| Crystal | Space group | Theory | Density [g/cm³] | Energy above competing phases [meV/atom] | Cohesive energy [eV/atom] | States at Fermi level [per eV per atom] |
|---|---|---|---|---|---|---|
| HfW4C5 | R-3m | r2SCAN | 15.15 | 78 | 7.91 | 0.16 |
| YSn2 | Cmcm | r2SCAN | 6.85 | -20 | 4.19 | 0.39 |